DFT results

compound; space group; lab value; functional; RI; n_max − n_min
Ba3Zr2O7; I4/mmm; -; r²SCAN, of the electrons alone, at long wavelengths; 2.065; 0.016
KGdCuO3; C2/m; -; HSE06, on the structure from r²SCAN+U, of the electrons alone, at long wavelengths; 1.989; 0.365
Sr12Al14O33; P1; -; PBE0, of the electrons alone, at long wavelengths; 1.600; 0.009
Zn2Fe3GaO8; R-3m; -; HSE06, on the structure from r²SCAN+U, of the electrons alone, at long wavelengths; 2.112; 0.036
double perovskite Ba2NiWO6; -; -; HSE06, of the electrons alone, at long wavelengths; 2.123; 0.000
wolframite-type MnMoO4; P2/c; MnMoO4 (C2/m): refractive index = 2.11 (mean index, strongly birefringent); HSE06, on the structure from r²SCAN+U, of the electrons alone, at long wavelengths; 2.351; 0.223
RbCO2N5; Cc; -; r²SCAN, of the electrons alone, at long wavelengths; 1.584; 0.107
BaGa2SiS6; P1; -; r²SCAN, of the electrons alone, at long wavelengths; 2.280; 0.062
GaSI; I41/a; -; r²SCAN, of the electrons alone, at long wavelengths; 2.146; 0.036
NaMnVO4; Pnma; -; HSE06, on the structure from r²SCAN+U, of the electrons alone, at long wavelengths; 1.947; 0.075
SrSnTeO6; P312; -; r²SCAN, of the electrons alone, at long wavelengths; 1.797; 0.163
VSbO5; C2/c; -; r²SCAN+U, of the electrons alone, at long wavelengths; 1.987; 0.146